DFT results

Task: estimate the r2SCAN+rVV10 result for a free-standing (111) film of 5 cation layers cut from monoclinic (P21/c) ZrO2 (with 1 H2O taken up on each face per 49 Å² cell) (remark: not checked against measurements).
Answer: average bond length in cation layer 1 from the surface (averaged over both surfaces) 2.127 angstrom, average bond length in cation layer 2 from the surface (averaged over both surfaces) 2.137 angstrom and average bond length in cation layer 3 from the surface (averaged over both surfaces) 2.141 angstrom

Task: estimate the r2SCAN+rVV10 result for an unsupported 5-cation-layer (111) slab cleaved from ferroelectric o-HfO2 (Pca21) (polar axis c, at -3% biaxial strain, bare, faces named by its polarization as cut) (remark: not checked against measurements; the film left that phase as it relaxed, and what it became depends on the search).
Answer: bond length averaged over cation layer 1 counting inward from the face toward which the polarization points 2.154 angstrom, bond length averaged over cation layer 2 counting inward from the face toward which the polarization points 2.145 angstrom, bond length averaged over cation layer 3 counting inward from the face toward which the polarization points 2.142 angstrom, bond length averaged over cation layer 4 counting inward from the face toward which the polarization points 2.145 angstrom and bond length averaged over cation layer 5 counting inward from the face toward which the polarization points 2.154 angstrom